DFT results

crystal	space group	method	net moment [μB per atom]
CoNiF₂Br₂	Pm	HSE06	0.8